DFT results

crystal  symmetry  system  functional  remark  result
HfRuSi  Pnma  (010) surface, 6.1 Å film  DFT-HSE06  -  near-Fermi-level density of states (DOS, window half-width ≈ 0.2 eV) 0.428 states/eV per atom
tetragonal Hf<sub>2</sub>RuZn  P4/mmm  (110) slab, 13.6 Å slab  r2SCAN+SOC  -  near-Fermi-level density of states (DOS, window half-width ≈ 0.2 eV) 0.478 states/eV per atom
Ni<sub>2</sub>AuZn  -  (100) slab, ≈8-Å-thick layer with the outermost Au substituted by Pt, indices in the ordered crystal's lattice basis  DFT-PBEsol  doubtful  near-Fermi-level density of states (DOS, window half-width ≈ 0.2 eV) 1.163 states/eV per atom; highest spin magnetic moment among all atomic sites 0.219 Bohr magnetons
RuB  -  (11-20) film, about 7 Å thick, with Fe for the outermost Ru  DFT-PBEsol  -  near-Fermi-level density of states (DOS, window half-width ≈ 0.2 eV) 0.492 states/eV per atom; degree of spin polarisation around E<sub>F</sub> -46.58 %; highest spin magnetic moment among all atomic sites 1.557 Bohr magnetons
monoclinic Mo<sub>2</sub>SeTe<sub>3</sub>  Pm  nanosheet, thickness 1 layer  SG4  -  near-Fermi-level density of states (DOS, window half-width ≈ 0.2 eV) 0.259 states/eV per atom
orthorhombic Ca<sub>2</sub>Zn<sub>3</sub>Ge  Pmc2<sub>1</sub>  (010) slab, 7.7 Å slab  r2SCAN+SOC  doubtful  near-Fermi-level density of states (DOS, window half-width ≈ 0.2 eV) 0.569 states/eV per atom
orthorhombic TaW<sub>2</sub>Mo  Imm2  (010) slab, 6.7 Å slab  DFT-HSE06  doubtful  near-Fermi-level density of states (DOS, window half-width ≈ 0.2 eV) 0.673 states/eV per atom
PdCu<sub>8</sub>  -  (100) slab, thickness ≈ 12 Å, indexed as {110} in the underlying cubic cell  MS-PBEl  doubtful  near-Fermi-level density of states (DOS, window half-width ≈ 0.2 eV) 0.335 states/eV per atom
CaAuZn2  Cmcm  (010) surface, 9.9 Å film  r2SCAN+SOC  doubtful  near-Fermi-level density of states (DOS, window half-width ≈ 0.2 eV) 0.521 states/eV per atom
orthorhombic Ba<sub>3</sub>O  Cmme  (110) slab, 6.0 Å slab  PBEsol+D3(BJ)  -  near-Fermi-level density of states (DOS, window half-width ≈ 0.2 eV) 1.330 states/eV per atom
Zr<sub>4</sub>NbPd<sub>3</sub>  -  (110) slab, approximately 7 Å thick  DFT-r2SCAN  -  near-Fermi-level density of states (DOS, window half-width ≈ 0.2 eV) 1.256 states/eV per atom
orthorhombic HfZr<sub>2</sub>N  Immm  -  optB88-vdW  -  near-Fermi-level density of states (DOS, window half-width ≈ 0.2 eV) 0.577 states/eV per atom; ⟨v<sub>F</sub>⟩ 3.703 10⁵ m/s
orthorhombic MnVSb<sub>2</sub>O<sub>8</sub>  Cmmm  (100) slab, 9.7 Å slab  SOGGA  -  near-Fermi-level density of states (DOS, window half-width ≈ 0.2 eV) 0.320 states/eV per atom; degree of spin polarisation around E<sub>F</sub> 77.76 %; highest spin magnetic moment among all atomic sites 3.128 Bohr magnetons
Y6C2PS3  C2/m  (010) surface, 5.6 Å film  r2SCAN+SOC  -  near-Fermi-level density of states (DOS, window half-width ≈ 0.2 eV) 0.271 states/eV per atom
Rh4PdAl5  P4/mmm  -  rev-vdW-DF2  -  near-Fermi-level density of states (DOS, window half-width ≈ 0.2 eV) 0.260 states/eV per atom
hexagonal CaYPt<sub>4</sub>Sn<sub>2</sub>  P-6m2  (11-20) slab, 9.0 Å slab  DFT-HSE06  doubtful  near-Fermi-level density of states (DOS, window half-width ≈ 0.2 eV) 0.358 states/eV per atom
Fe4Ni5  Immm  (010) surface, 17.6 Å film  DFT-r2SCAN  -  near-Fermi-level density of states (DOS, window half-width ≈ 0.2 eV) 0.763 states/eV per atom; degree of spin polarisation around E<sub>F</sub> -59.07 %; highest spin magnetic moment among all atomic sites 3.181 Bohr magnetons
trigonal K<sub>2</sub>PdNiH<sub>6</sub>  P-3m1  (11-20) slab, 8.4 Å slab  DFT-PBEsol  -  near-Fermi-level density of states (DOS, window half-width ≈ 0.2 eV) 0.097 states/eV per atom
HfNb2VN4  P3m1  -  DFT-r2SCAN  -  near-Fermi-level density of states (DOS, window half-width ≈ 0.2 eV) 0.231 states/eV per atom
alpha-MoB<sub>2</sub>  -  (11-20) slab, 7.5 Å slab  optB86b-vdW  -  near-Fermi-level density of states (DOS, window half-width ≈ 0.2 eV) 0.682 states/eV per atom
orthorhombic TiV<sub>3</sub>  Cmcm  (001) slab, 8.4 Å slab  HSEsol  -  near-Fermi-level density of states (DOS, window half-width ≈ 0.2 eV) 0.885 states/eV per atom
cubic K<sub>3</sub>WS<sub>4</sub>  I-43m  (001) slab, 19.0 Å slab  DFT-PBEsol  doubtful  near-Fermi-level density of states (DOS, window half-width ≈ 0.2 eV) 0.678 states/eV per atom
hexagonal ScCo<sub>2</sub>  P6<sub>3</sub>/mmc  (10-10) slab, 4.1 Å slab  DFT-r2SCAN  doubtful  near-Fermi-level density of states (DOS, window half-width ≈ 0.2 eV) 0.572 states/eV per atom
tetragonal TaWMoSi<sub>6</sub>  I4mm  (110) slab, 4.5 Å slab  r2SCAN+SOC  -  near-Fermi-level density of states (DOS, window half-width ≈ 0.2 eV) 0.618 states/eV per atom
tetragonal CeTiGe  I4/mmm  (100) slab, 6.0 Å slab  DFT-PBEsol  -  near-Fermi-level density of states (DOS, window half-width ≈ 0.2 eV) 2.811 states/eV per atom; degree of spin polarisation around E<sub>F</sub> 51.39 %; highest spin magnetic moment among all atomic sites 0.954 Bohr magnetons
Ba<sub>2</sub>LaAg<sub>6</sub>  -  (10-10) slab, approximately 7 Å in thickness, {11-20}-oriented with respect to the parent hexagonal axes  WC  doubtful  near-Fermi-level density of states (DOS, window half-width ≈ 0.2 eV) 0.704 states/eV per atom
rhombohedral Sc<sub>4</sub>RhAu<sub>2</sub>Ag  R-3m  (11-20) slab, 11.8 Å slab  r2SCAN+SOC  -  near-Fermi-level density of states (DOS, window half-width ≈ 0.2 eV) 0.700 states/eV per atom
tetragonal Sc<sub>5</sub>SiS<sub>4</sub>  I4/m  (110) slab, 17.5 Å slab  MS-B86bl  -  near-Fermi-level density of states (DOS, window half-width ≈ 0.2 eV) 0.433 states/eV per atom
tetragonal Ca<sub>3</sub>Ag<sub>2</sub>Zn  P4/mmm  (101) slab, 6.9 Å slab  DFT-HSE06  doubtful  near-Fermi-level density of states (DOS, window half-width ≈ 0.2 eV) 0.540 states/eV per atom
Rh4Pt5Zn  P4/mmm  -  r2SCAN+SOC  -  near-Fermi-level density of states (DOS, window half-width ≈ 0.2 eV) 1.320 states/eV per atom
tetragonal GdCu<sub>2</sub>Ge<sub>2</sub>  I4/mmm  (100) slab, 6.0 Å slab  HSE03  -  near-Fermi-level density of states (DOS, window half-width ≈ 0.2 eV) 0.418 states/eV per atom; degree of spin polarisation around E<sub>F</sub> 30.02 %; highest spin magnetic moment among all atomic sites 7.297 Bohr magnetons
MgY2Ag  P4/mmm  (110) surface, 5.2 Å film  DFT-r2SCAN  -  near-Fermi-level density of states (DOS, window half-width ≈ 0.2 eV) 1.219 states/eV per atom